First-principles data

[r2SCAN] Sc4Ru2ZnSn (space group R-3m, no. 166), 119Sn nuclear gamma resonance (NGR) spectrum: isomer shift against CaSnO3 or SnO2 (Sn) = 1.73 mm/s, quadrupole splitting (Sn) = -0.05 mm/s, field gradient Vzz (Sn) = 0.58 ×10²¹ V/m², field gradient's asymmetry (Sn) = 0.00